gaseous MoH((CH3)3CN)2Cl by ωB97X-D3(BJ) -> dipole moment 4.06 D
diamond-cubic Ge (Fd-3m), W on Ge's site, at the measured lattice, charge -1, spin 1/2, about D2d symmetry by r²SCAN on HSE06 geometries -> net spin on all the Ge atoms 0.15 electrons, net spin on all the W atoms 0.85 electrons
amorphous Ga-Zn oxide (Ga:Zn = 1:5), Zn atom (with a share of the trapped electrons; neighbours O at 1.99, 2.00 and 2.17 Å; nearest metal Ga at 2.44 Å; 1.78 Å from the defect) at an O vacancy holding one H (charge -1; as H on metal; the missing O was bonded to 1 Ga and 3 Zn; nearest metals Ga at 1.6 Å, Zn at 1.8 Å, Zn at 2.1 Å, Zn at 2.7 Å and Ga at 3.2 Å) by LAK ΔSCF on r²SCAN geometries (remark: not checked against measurements; a learned potential made the glass; metals trap two of the electrons, and in HSE06 such forms are almost never as stable as charge +1; without the cell's charged background, about 0.2 eV higher per unit of positive charge) -> core-level Zn 2p binding-energy shift (relative to its element's mean in the defect-free film) -0.01 eV
ruthenium aluminide (Pm-3m), rearranged defect that replaces one Al with O by GGA-PBEsol (remark: not checked against measurements; it's magnetic in only some functionals) -> formation energy relative to that of off-center O on Al's site -0.57 eV
thermal atomic layer deposition of W on W(110) from WO2Cl2 and B2H6, with WO2Cl2 dosed first, doses: 10 Pa for 2 s then 100 Pa for 10 s, with 5 s purges by a mean-field microkinetic model on rev-vdW-DF2 (worse than guessing on published processes) (remark: this model missed its lab check; saturation is unsure, as dense layers rebuild the surface; no growth of W, with solid B6O favoured; that may be false, as this functional puts deposition too far uphill) -> net W growth per cycle (100 °C) 0.00 atoms/nm²
TMS-functionalized SiO2(101) (α-cristobalite, 2.4 OTMS and 2.4 OH per nm²), band of the antisymmetric C-H stretch of CH3 bonded to Si (6 modes per cell) at the reacting site before the step O-H* + HfCl4 → O-HfCl3* + HCl, simulation cell of 1.6 nm² by rev-vdW-DF2 (remark: one of several forms of this termination) -> mean length of the stretching bonds 1.102 Å
clean (110)-oriented GaAs surface, surface As atom (bonded to 3 Ga, and to Ga of the adsorbate; 0.2 Å below the adsorbate-free surface's top heavy atom) beside intact adsorbed GaEt3, coverage 0.74 × 10¹⁴ cm⁻² by r²SCAN ΔSCF on r²SCAN+rVV10 geometries (remark: its lab check passed, but had no case like this; its calibration, in a metal, may not carry over; at best metastable, as a reacted form is lower) -> core-level As 3d5/2 binding energy (from the vacuum level of the adsorbate-free surface, calibrated to one measured line) 45.71 eV
monoclinic hafnium oxide, Rh-for-Hf substitution, charge +1, spin 1, about C1 symmetry, nucleus: O with 1 Rh at 1.84 Å and 2 Hf at 2.31 to 2.33 Å, 1.84 Å from the atom with the most spin by r²SCAN on HSE06 geometries (remark: in a test radical the isotropic part was over 25% off the all-electron value) -> isotropic ¹⁷O hyperfine coupling a -25.2 MHz, axial ¹⁷O hyperfine coupling b (A∥ = a + 2b) -17.8 MHz
amorphous phase of GeSe2, one CO2 molecule, at the transition state in the bottleneck of one simulation cell, centered 2.13 Å from the nearest atom of the unperturbed glass, shortest contact O···Se 2.97 Å by r²SCAN+rVV10 (remark: a learned potential made the glass) -> harmonic wavenumber of the guest with the glass held still (7th highest mode) 110 cm-1, harmonic wavenumber of the guest with the glass held still (8th highest mode) 70 cm-1
HfSiO4 (I41/amd), P on Si's site next to a vacancy of Hf, charge -1, atom: O with 1 O at 1.49 Å and 1 Si at 1.70 Å, 1.9 Å from the defect by r²SCAN ΔSCF (remark: such values missed their lab check) -> initial-state part of the O 1s shift (relative to the perfect crystal) 1.76 eV
β-Si3N4(0001) with 6.0 NH2 and 6.0 NH per nm², etch step (*N)2SiF2 + HF(g) + NH3(g) → (*N)SiF3 + *NH + NH3(g) (HF breaking the Si-N back bond, with NH3 as the proton's relay; once the site has reacted with 1 HF; the site also has a dative bond to *NH2), 1.50 nm² cell by rev-vdW-DF2//r²SCAN+rVV10 (remark: not checked against measurements; a better way to the gas may need less) -> desorption energy of the gaseous product 0.35 eV
the gas-phase silylation CuI + SiH2Cl2 → Cu(SiHCl2) + HI by CCSD(T)//ωB97X-D3(BJ) (remark: not checked against measurements; the saddle lies below the separated products; its basis overbinds saddles with such heavy atoms, so the barrier is probably too low) -> activation enthalpy at 298 K (from separated reactants, singlet path) 65.1 kJ/mol